Calculated properties

| formula | system | functional | remark | result |
|---|---|---|---|---|
| post-reactive complex for ScCl3 + SiH2I2 → ScCl2I + SiH2ClI (ligand exchange, gas phase) | multiplicity = 1 | PW6B95-D3(BJ)//ωB97X-D3(BJ) | not checked against measurements | enthalpy at 298 K with respect to the infinitely separated reactants -72.6 kJ mol⁻¹ |
| (010)-oriented YF3 surface | reaction Y* + 3 F* + C2H6(g) → Y vacancy + YF2(C2H5)(g) + HF(g) at a top Y atom (originally bonded to 8 F), 1.66 nm² surface cell | ωB97M-V//r²SCAN+rVV10 | r2SCAN+rVV10 missed its lab check on which materials etch | overall reaction energy per removed atom 9.36 eV |